DFT results

indium vanadate (space group Pnc2)
functional: DD-PBE0
calculated widest gap near the Fermi level: 3.642 eV
calculated gap between filled and empty levels: 3.642 eV